Q: What does PBEsol on HSE06 geometries give for interstitial Ti in wurtzite GaN (P63mc) (charge +3, spin 1/2, about Cs symmetry, nucleus: Ga with 4 N at 1.83 to 2.21 Å, 1 Ti at 2.46 Å and 3 Ga at 2.63 to 2.72 Å, 2.46 Å from the atom with the most spin)?
A: The ⁶⁹Ga quadrupole coupling constant is -54.8 MHz and the N↑ − N↓ in the atom's Voronoi cell is 0.048 electrons.

Task: estimate the HSE06 result for the V_Zn–Al_Zn center in InGaZnO4 (indium gallium zinc oxide) (P2/m, no. 10) (Ga and Zn ordered in rows, charge 0, spin 1/2, about C1 symmetry, nucleus: Ga with 4 O at 1.87 to 1.88 Å, 2.36 Å from the atom with the most spin) (remark: this charge is never the stable one).
Answer: ⁶⁹Ga quadrupole coupling constant -10.9 MHz, electric field gradient asymmetry parameter 0.58, N↑ − N↓ in the atom's Voronoi cell -0.006 electrons, net s-electron spin within the atom's projector augmented-wave sphere -0.004 electrons, p contribution to the site's PAW-sphere spin magnetisation -0.006 electrons and d-projected spin magnetization within the atom's PAW sphere 0.002 electrons

Q: What does HSE06 give for a vacancy of Ga in beta-Ga2O3 (C2/m) (charge 0, spin 1/2, on the Ga site with 4 O at a mean 1.84 Å, about C1 symmetry, nucleus: Ga with 4 O at 1.80 to 1.99 Å, 2.76 Å from the atom with the most spin) (remark: this charge is never the stable one)?
A: The ⁶⁹Ga quadrupole coupling constant is 50.0 MHz, the electric field gradient asymmetry parameter is 0.82, the N↑ − N↓ in the atom's Voronoi cell is -0.001 electrons, the net s-electron spin within the atom's projector augmented-wave sphere is -0.002 electrons, the p contribution to the site's PAW-sphere spin magnetisation is -0.003 electrons and the d-projected spin magnetization within the atom's PAW sphere is 0.002 electrons.